Ca3Ge2Si2 (C2/m, #12) | r²SCAN | states at the Fermi level: 0.25 per eV per atom